formula, space group, case, measured, functional, remark, result
monoclinic Pt2TiSe5Te, No. 8, -, -, r2SCAN+D3(BJ), without LO-TO splitting, highest phonon wavenumber at q = 0 (without LO–TO splitting) 306 1/cm
tetragonal TiRu2CN2, No. 139, -, -, PET-OMat-S (machine-learned potential), without LO-TO splitting, highest phonon wavenumber at q = 0 (without LO–TO splitting) 784 1/cm
monoclinic W5TaTi2, No. 12, (001)-plane biaxial strain: +3%, -, DFT-PBEsol, -, average volume per atom 16.3 A^3/atom
rhombohedral ZnHg4Se2Te3, No. 160, -, -, Stillinger-Weber (force field), -, "single-crystal elastic constant C44 15.76 GPa; Poisson's ratio νH in the Hill approximation 0.345; speed of sound (longitudinal, polycrystalline) 3.003 km s⁻¹; isotropic aggregate VS 1.460 km s⁻¹; Debye temperature from elastic wave velocities 157.0 K"
rhombohedral Sc4Ba3O9, No. 148, -, -, DFT-PBEsol, -, enthalpy of formation -3.36 eV per atom
LaNiPdAs2, F222, -, -, r2SCAN+rVV10, -, calculated energy band gap 0.00 eV
tetragonal Zn2Sc3Sr, No. 123, -, -, HSE03+SOC, -, density of states within about 0.2 eV of the Fermi energy 1.017 states/eV per atom
Mo4AlSiN2, P-6m2, -, -, DFT (LDA), -, density of states within about 0.2 eV of the Fermi energy 0.935 states/eV per atom
monoclinic Zn3PbHgS3Te2, No. 8, cell parameters taken from CdHgZn3S3Te2, -, r2SCAN+rVV10, -, calculated minimum direct band gap 1.134 eV
Pt3Cd, P4/mmm, -, -, BEEF-vdW, -, density of states within about 0.2 eV of the Fermi energy 1.221 states/eV per atom; average vF 3.258 10⁵ m/s; Voigt–Reuss–Hill shear modulus 51.61 GPa; polycrystalline Young's modulus (Hill) 140.4 GPa; single-crystal elastic constant C11 247.7 GPa; single-crystal elastic constant C12 102.9 GPa
tetragonal Li2CsSeCl, No. 107, -, -, DFT-HSE06, -, calculated minimum direct band gap 4.218 eV
trigonal In3Sc2GaN6, No. 156, -, -, DFT-PBEsol, -, enthalpy of formation -0.59 eV per atom
GaAlAs2, P3m1, +0.5% biaxial strain in the (0001) plane, -, PBEsol on HSE06 bands + SOC, doubtful, "μh (300 K, perpendicular to the strained plane) 179.2 cm²/Vs"
tetragonal Sn4CuIr, No. 123, -, -, DFT-r2SCAN, doubtful, ωp ∥ c 5.829 eV
monoclinic InAl2GaAsBi3, No. 6, at a pressure of 3 GPa, -, PET-MAD-S 1.6 (machine-learned potential), without LO-TO splitting, highest phonon wavenumber at q = 0 (without LO–TO splitting) 335 1/cm
CaFeCoSiP, Imm2, -, -, rev-vdW-DF2, -, density of states within about 0.4 eV of the Fermi energy 0.526 states/eV per atom; ΔE_mix vs. I4mm CaCo2SiP and I4mm CaFe2SiP -20.38 meV atom⁻¹
monoclinic ScLuCF2, No. 12, -, -, HSE06+D3(BJ), doubtful, hole effective mass mh* harmonically averaged over directions 0.847 m_0
trigonal Sn2Au2LaBa, No. 164, uniaxial strain ε = +1.5% along [0001], -, DFT-PBEsol, without LO-TO splitting, highest phonon wavenumber at q = 0 (without LO–TO splitting) 156 1/cm
tetragonal Ga2CS, No. 122, -, -, DFT (LDA), -, hole effective mass mh* harmonically averaged over directions 0.332 m_0
rhombohedral NbTaLi2Se6, No. 146, -, -, LAK, -, effective mass of electrons 0.60 m_0
Ba2Pb2As2O, I4/mmm, -, -, DFT-HSE06, -, calculated energy band gap 0.00 eV
monoclinic BiSbTe2I2, No. 6, -, -, GLLB-SC, -, hole effective mass mh* harmonically averaged over directions 0.756 m_0
trigonal SnSe (stannous selenide), No. 156, -, -, rVV10, doubtful: it relaxed to a cell whose proportions differ from the given one's by over 8%; without LO-TO splitting, highest phonon wavenumber at q = 0 (without LO–TO splitting) 163 1/cm
elpasolite cesium sodium yttrium fluoride, -, -, -, DFT-HSE06, -, calculated energy band gap 9.13 eV
tetragonal AlAgAu2, No. 123, -, -, SevenNet-l3i5 (machine-learned potential), doubtful: it relaxed to a cell whose proportions differ from the given one's by over 8%, enthalpy of formation -0.26 eV per atom
Mg3Zn4S5Se2, R3m, -, -, PBEsol+D3, -, calculated energy band gap 1.96 eV
monoclinic GaIn3As3Sb, No. 6, -, -, HISS+SOC, -, calculated energy band gap 0.23 eV
anatase-type tin(IV) oxide, -, -, "SnO2 (phase not stated): band gap = 3.5 eV (approximate value, undoped n-type)", evGW@r2SCAN, -, calculated energy band gap 4.39 eV
CsLiMgTe2, I-4m2, -, -, RS-DDH, -, calculated minimum direct band gap 3.720 eV
tetragonal MoV5, No. 123, -, -, DFT-PBEsol, -, lowest ω_opt(Γ) (< 0 if imaginary) 25.74 1/cm
tetragonal In2LiAsS2, No. 119, -, -, DFT-PBEsol, -, Debye temperature from elastic wave velocities 245.6 K
MgPb4Te3SSe, Cm, -, -, DFT-HSE06, -, maximum phonon frequency at Γ (simulation cell) 193.0 1/cm; ΔE_mix vs. C2/m MgPb4S4Se and C2/m MgPb4Te4Se 21.31 meV atom⁻¹